| Compound | Symmetry | System | Theory | Remark | Result |
|---|---|---|---|---|---|
| CoPd2Fe | P2/m | - | r²SCAN | - | density of states within about 0.2 eV of the Fermi level 0.653 states/eV per atom; mean Fermi velocity 4.023 10⁵ m/s; spin polarisation near the Fermi level -62.04 %; largest spin moment on one atom 3.207 μB |
| ordered Zn₃Sn₀.₅Ge₀.₅ | #25 | - | r²SCAN | - | density of states within about 0.2 eV of the Fermi level 0.312 states/eV per atom |
| InPN₂ | #156 | fixed InBN₂ cell | GGA-PBE | - | density of states within about 0.2 eV of the Fermi level 0.433 states/eV per atom; mean Fermi velocity 3.210 10⁵ m/s |
| V2GeSn | P3m1 | - | r²SCAN | doubtful | density of states within about 0.2 eV of the Fermi level 0.587 states/eV per atom |